{"compound": "m-HfO₂", "system": "Ru_Hf center, charge +2, spin 1, about C1 symmetry, nucleus: O with 1 Ru at 2.02 Å and 3 Hf at 2.19 to 2.31 Å, 2.02 Å from the atom with the most spin", "method": "DD-PBE0 on HSE06 geometries", "¹⁷O A_iso [MHz]": -2.79, "¹⁷O dipolar hyperfine coupling T (A∥ = a_iso + 2T) [MHz]": 4.37, "CQ(¹⁷O) [MHz]": -6.77, "Voronoi atomic spin population ρ [electrons]": 0.048}
{"compound": "α-quartz SiO₂", "space_group": "P3₂21, no. 154", "system": "(Hᵢ–Hf_Si) defect complex, charge 0, spin 1/2, about C1 symmetry, nucleus: O with 2 Si at 1.61 Å, 2.46 Å from the atom with the most spin", "method": "PBEsol on HSE06 geometries", "remark": "this charge is never the stable one", "¹⁷O A_iso [MHz]": -16.6, "¹⁷O dipolar hyperfine coupling T (A∥ = a_iso + 2T) [MHz]": -3.07, "CQ(¹⁷O) [MHz]": -5.09, "Voronoi atomic spin population ρ [electrons]": 0.018}